Simulation summary

Crystal; Symmetry; Theory; Electron density of states mass [m_e]; Effective density of conduction states at 300 K [per cm³]; Distance to the next conduction band [eV]; Hole mass [m_e]; Hole density of states mass [m_e]; Effective density of valence states at 300 K [per cm³]
Sb2O3; Pccn; r²SCAN; 0.86; 2e+19; 0.00; 1.3; 1.2; 3.2e+19